Computed values

1. α-cristobalite SiO2(101) with 4.9 Q³ silanols/nm², adsorbed product of the step O-Mo(NtBu)2(NMe2)* + NH3 → O-Mo(NtBu)2(NH2)* + HNMe2 (earlier: Mo(NtBu)2(NMe2)2 binds at O-H and loses NMe2 as HNMe2), coverage 0.61 per nm²: r²SCAN on r²SCAN+rVV10 geometries (remark: the product may have lower forms) vacuum level (VL) shift due to the adsorbate, referenced to the adsorbate-free surface -0.81 eV